Calculated properties

Within HSE06, trigonal K$_{3}$NaBe$_{2}$H$_{8}$ (space group P$\bar{3}$m1) is found to have a calculated band gap of 5.61 eV. Zn2GeSiN4 (space group P21) was studied in GW (G₀W₀@r²SCAN), where its calculated band gap equals 4.45 eV. tetragonal RbKMg$_{2}$Sb$_{2}$ (space group P4mm) was studied in HSE06, where its calculated band gap equals 1.76 eV. Within HSE06, LaInBi2 (space group P4/mmm) is found to have a calculated band gap of 0.00 eV. CsPb2VBr8 (space group P-1) was studied in HSE06, where its calculated band gap equals 2.47 eV. Sr2Ir3Sn (space group R-3m) was studied in r²SCAN, where its calculated band gap equals 0.00 eV. Within HSE06, tetragonal Au$_{6}$ZnGe (space group I4/mmm) is found to have a calculated band gap of 0.00 eV. BaMnF4 (space group Cmc21) was studied in GW (G₀W₀@r²SCAN), where its calculated band gap equals 6.42 eV.